First-principles data

DFT (PBEsol) predicts that triangular Ir islands of 6 atoms on the (111) surface of cubic iridium (Ir) (Fm3̄m) (unreconstructed, one layer high on the crystal's own sites, 6×6 cell, one bounded by A steps (square microfacets) and one by B steps (triangular microfacets)) (remark: not checked against measurements; includes the corners and the periodic images) has an island energy difference ΔE (A-type minus B-type steps) of 487 meV and an island energy difference ΔE (A-type minus B-type steps) normalized by the perimeter in atomic spacings of 46.8 meV.